## hexagonal yttrium sesquioxide(0001) surface in P-3m1, 11.8 Å thick layer
DFT (LDA) results
E<sub>vac</sub> − E<sub>CBM</sub>: 2.5 eV
experiment: Y2O3 (Ia-3): electron affinity = 1.84 eV

## Mo<sub>3</sub>S<sub>4</sub>Se<sub>2</sub>, sheet
DFT (LDA) results
E<sub>vac</sub> − E<sub>CBM</sub>: 4.0 eV

## AlGa<sub>2</sub>Sb<sub>3</sub>(010) surface in Imm2, 13.0 Å thick layer
PBE+D3 results
E<sub>vac</sub> − E<sub>CBM</sub>: 4.0 eV

## P, Sb substituting for P in a sheet, 3.12% Sb
HSE06@PBE results
remark: doubtful
E<sub>vac</sub> − E<sub>CBM</sub>: 4.1 eV

## MgTa2O6 in P42/mnm, (100) surface, 4.7 Å film
DFT (PBEsol) results
E<sub>vac</sub> − E<sub>CBM</sub>: 4.8 eV

## 4H-Ge in P63/mmc, (0001) surface, 20.0 Å film, hydrogen-capped
HSEsol results
E<sub>vac</sub> − E<sub>CBM</sub>: 3.8 eV

## ZnHg<sub>4</sub>SeTe<sub>4</sub>(11-20) surface in R3m, 4.5 Å thick layer
DFT (PBEsol) results
E<sub>vac</sub> − E<sub>CBM</sub>: 3.7 eV

## KBiS2 in R-3m, (11-20) surface, 8.3 Å film
HSE06@PBE results
E<sub>vac</sub> − E<sub>CBM</sub>: 2.3 eV

## Hf5Te4 in I4/m, (001) surface, 3.8 Å film
DFT (PBE) results
E<sub>vac</sub> − E<sub>CBM</sub>: 3.7 eV

## BaZnF<sub>4</sub> (barium zinc fluoride) in Cmc2<sub>1</sub>, (110) slab, 4.0 Å thick layer
DFT (r2SCAN) results
E<sub>vac</sub> − E<sub>CBM</sub>: 1.5 eV

## Sc2OSSe (11-20) surface in P63mc, #186, d_slab = 7.1 Å
DFT (PBEsol) results
E<sub>vac</sub> − E<sub>CBM</sub>: 3.4 eV

## AlY<sub>2</sub>ScO<sub>6</sub>(11-20) surface in P-6m2, 7.1 Å thick layer
DFT (PBEsol) results
E<sub>vac</sub> − E<sub>CBM</sub>: 1.9 eV

## YScInN3 in Imm2, (010) surface, 7.1 Å film
hybrid DFT (HSE06) results
E<sub>vac</sub> − E<sub>CBM</sub>: 2.1 eV

## GaAgCaSb<sub>2</sub>(11-20) surface in P3m1, 4.5 Å thick layer
DFT (PBEsol) results
E<sub>vac</sub> − E<sub>CBM</sub>: 3.6 eV

## ZnSnO<sub>3</sub> (zinc tin trioxide) in C2/m, (001) slab, 11.8 Å thick layer
DFT (PBEsol) results
E<sub>vac</sub> − E<sub>CBM</sub>: 6.1 eV

## Bi4SeTe5, sheet
DFT (PBEsol) results
E<sub>vac</sub> − E<sub>CBM</sub>: 4.6 eV